Task: estimate the r2SCAN+rVV10 result for C4H4I2 (P-1, triclinic).
Answer: modulus of rigidity (G) 5 GPa and E-modulus 13 GPa

Task: estimate the r2SCAN result for LaY(BO3)2 (Pmc21).
Answer: formation energy -3.35 eV per atom